DFT results

- rhombohedral ZrPtSi2 in R-3m: SG4 volume 16.0 Å³/atom